DFT results

| Crystal | Symmetry | Case | Functional | Remark | Result |
|---|---|---|---|---|---|
| Sn2TiS6 | R-3 | - | HSE06+D3(BJ) | - | computed lowest direct bandgap 1.358 eV |
| PdTl2F3Br | Amm2 | +2.25% shear strain between [001] and [100] | B3PW91 | - | computed lowest direct bandgap 3.223 eV |
| AlTlPAs | Pmm2 | - | PBEsol | doubtful: the gap is so narrow that the bands may be crossed or inverted | computed lowest direct bandgap 0.033 eV |
| Bi2CaO6 | P-31m | -1% biaxial strain in the (10-10) plane | HSE06 | - | computed lowest direct bandgap 3.017 eV; harmonic average of the effective mass of holes over crystal directions 3.756 m_0; strain energy 1.496 meV atom⁻¹; ⟨σ∥⟩ (tension positive) -1.414 GPa |